When InAlF4 in Cc is calculated with an optimally tuned hybrid (PBE-based), the optimally tuned α_SR is 46.2 % and the second central moment of the Wannier function used in the tuning procedure is 4.52 Å².
When BaPtH3 in C2/c is calculated with an optimally tuned hybrid (PBE-based), the optimally tuned α_SR is 22.5 % and the second central moment of the Wannier function used in the tuning procedure is 1.71 Å².
When rhombohedral Sc₃GaO₆ in R-3, rhombohedral is calculated with an optimally tuned hybrid (PBE-based), the optimally tuned α_SR is 25.1 % and the second central moment of the Wannier function used in the tuning procedure is 2.89 Å².
We ran an optimally tuned hybrid (PBE-based) on cubic cesium potassium antimonide in Fm-3m, cubic and found that its optimally tuned α_SR is 31.5 % and its second central moment of the Wannier function used in the tuning procedure is 4.83 Å².
We ran an optimally tuned hybrid (PBE-based) on tetragonal cadmium diarsenide in I4₁22, tetragonal and found that its optimally tuned α_SR is 22.4 % and its second central moment of the Wannier function used in the tuning procedure is 4.36 Å².
When triclinic V₂Mo₂O₁₁ in P1, triclinic is calculated with an optimally tuned hybrid (PBE-based), the optimally tuned α_SR is 19.1 % and the second central moment of the Wannier function used in the tuning procedure is 1.09 Å².
When Si16BC14N in P1 is calculated with an optimally tuned hybrid (PBE-based), the optimally tuned α_SR is 23.9 % and the second central moment of the Wannier function used in the tuning procedure is 1.99 Å².
We ran an optimally tuned hybrid (PBE-based) on tetragonal CdZnSi₂P₄ in I-4, tetragonal and found that its optimally tuned α_SR is 22.9 % and its second central moment of the Wannier function used in the tuning procedure is 3.00 Å².
We ran an optimally tuned hybrid (PBE-based) on YScH2O2 in P-4m2 and found that its optimally tuned α_SR is 38.2 % and its second central moment of the Wannier function used in the tuning procedure is 1.48 Å².
We ran an optimally tuned hybrid (PBE-based) on MgCdZn2P4 in P21 and found that its optimally tuned α_SR is 21.3 % and its second central moment of the Wannier function used in the tuning procedure is 3.78 Å².
When orthorhombic Cs₂HgSnTe₄ in Fddd, orthorhombic is calculated with an optimally tuned hybrid (PBE-based), the optimally tuned α_SR is 32.1 % and the second central moment of the Wannier function used in the tuning procedure is 3.42 Å².
We ran an optimally tuned hybrid (PBE-based) on orthorhombic SnGeO₄ in Cmmm, orthorhombic and found that its optimally tuned α_SR is 25.4 % and its second central moment of the Wannier function used in the tuning procedure is 0.82 Å².
We ran an optimally tuned hybrid (PBE-based) on orthorhombic HgZnTe₂ in Pna2₁, orthorhombic and found that its optimally tuned α_SR is 28.3 % and its second central moment of the Wannier function used in the tuning procedure is 4.32 Å².
We ran an optimally tuned hybrid (PBE-based) on trigonal Sb(BO₃)(TeO₃) in P31c, trigonal and found that its optimally tuned α_SR is 26.1 % and its second central moment of the Wannier function used in the tuning procedure is 0.87 Å².
We ran an optimally tuned hybrid (PBE-based) on monoclinic BeGaHfN₃ in Cc, monoclinic and found that its optimally tuned α_SR is 22.8 % and its second central moment of the Wannier function used in the tuning procedure is 1.74 Å².
When CrVO4-type indium phosphate is calculated with an optimally tuned hybrid (PBE-based), the optimally tuned α_SR is 33.0 % and the second central moment of the Wannier function used in the tuning procedure is 0.88 Å².